DFT results

With MS-B86bl, we obtain for CdSbO2F in P21/m (-1% uniaxial strain along [010]) a calculated energy gap of 2.31 eV.

Calculations on rhombohedral Ge₅Si₂ in R3m (3 GPa) with GFN1-xTB (tight binding) yield a V/N of 22.8 Å³/atom.

Calculations on trigonal dimolybdenum nitride (Mo₂N) in P3̄1m with LDA+SOC yield a calculated energy gap of 0.00 eV. Experimentally, Mo2N (phase not stated) has a band gap of 0 eV (a metal, no gap).

Calculations on ZrPtS4 in P2/m (+1% uniaxial strain along [001], other dimensions held) with r2SCAN+D3(BJ) yield an E(ε) − E(0) of 0.646 meV atom⁻¹ and a σ_uniaxial (tensile > 0) of 0.997 GPa.

With mBEEF, we obtain for tetragonal Ag₄PdZn₄ in I4/mmm an electronic DOS in a window of about ±0.2 eV centered on the Fermi energy of 0.301 states/eV per atom.

With DFT-PBEsol, we obtain for γ′-Co₃Ti an electronic DOS in a window of about ±0.2 eV centered on the Fermi energy of 1.356 states/eV per atom, a mean Fermi velocity ⟨vF⟩ of 2.301 10⁵ m/s, a spin polarization around the Fermi energy of -39.88 % and a largest local spin magnetic moment μ_spin of 0.910 Bohr magnetons.

Calculations on Hf2RuIr in Fm-3m with GW (G₀W₀@PBE) yield an electronic DOS in a window of about ±0.2 eV centered on the Fermi energy of 0.955 states/eV per atom and a mean Fermi velocity ⟨vF⟩ of 3.854 10⁵ m/s.

Calculations on orthorhombic Hg₂Mg₂STe₃ in Pmmm with DFT-PBEsol yield an E_f of -0.51 eV per atom.

Calculations on tetragonal FeNi₉Ti₂ in P4/mmm with DFT-r2SCAN yield an E_f of -0.33 eV per atom.

With DFT (LDA), we obtain for rhombohedral Pt₂S₆V in R3̄ (opposite spins on successive (101̄1) layers) a net magnetization of 0.00 μB/atom.

Calculations on triclinic Al₂AsS₆SbSe₂ in P1 with PET-MAD-S 1.6 (machine-learned potential) yield a lowest Γ-point phonon frequency excluding acoustic modes (imaginary reported as negative) of 59.12 cm^-1.

Calculations on orthorhombic Al₂Cu₃Mn in Cmmm (8 GPa) with DFT-PBEsol yield an electronic DOS in a window of about ±0.2 eV centered on the Fermi energy of 0.557 states/eV per atom, a spin polarization around the Fermi energy of -40.55 % and a largest local spin magnetic moment μ_spin of 2.604 Bohr magnetons.

With rVV10, we obtain for monoclinic Br₆C₆ in P2₁/c a reciprocal of the direction-averaged inverse hole effective mass of 1.319 m0.

With DFT (LDA), we obtain for hexagonal MnNiSi in P6₃/mmc a V/N of 10.7 Å³/atom.

With HSE12s, we obtain for monoclinic Ge₄IrPd₃ in C2/m (cell parameters taken from Co₃IrGe₄) a calculated energy gap of 0.00 eV.

Calculations on tetragonal CGa₂Sr₄ in I4₁/amd with DFT-PBEsol yield a V/N of 29.3 Å³/atom.

With DFT (LDA), we obtain for cubic BiNSc₃ in Pm3̄m (cell parameters taken from Sc₃InN) a calculated energy gap of 0.00 eV.

With LC-ωPBE, we obtain for LiSr2AgP2 in P-6m2 a calculated minimum vertical band gap of 6.087 eV.

Calculations on tetragonal Au₈NbW in P4/m with WC (remark: doubtful: it includes the strain energy of another functional's geometry) yield an E_f of 0.17 eV per atom.

With DFT-HSE06, we obtain for tetragonal CdF₆MgTl₂ in P4/mmm (6 GPa) a V/N of 14.7 Å³/atom.

Calculations on tetragonal GaRh₂U₂ in P4/mbm with DFT-PBEsol yield a ρ_calc of 13.32 g/cm3, a mean nearest-neighbor separation of 2.681 Å, an a-axis length of 7.190 Å, a length of lattice vector c of 3.625 Å and a mean distance d_avg of the 9 nearest atoms from the Rh site of 2.803 Å.

With r2SCAN+rVV10, we obtain for rhombohedral MgO₆Si₂Sn in R3̄ (R3 site ordering, fraction of unlike pairs = 25%) a ρ_calc of 4.460 g/cm3, a mean nearest-neighbor separation of 1.825 Å, an a-axis length of 4.708 Å and a length of lattice vector c of 34.35 Å.

Calculations on monoclinic C₅H₁₁NO₂ in P2₁/c (6 GPa) with DD-PBE0 yield a calculated energy gap of 9.32 eV.

With DFT-PBEsol, we obtain for orthorhombic CoSc₂Ta in Imm2 a V/N of 17.6 Å³/atom.